When ZrSn₂S₃Se₃ (space group P3m1, No. 156) is calculated with LDA, the calculated bandgap is 0.39 eV.

We ran r2SCAN+SOC on InSi₂ (space group R-3m, No. 166) (at the lattice parameters of InGa₂) and found that its calculated bandgap is 0.00 eV.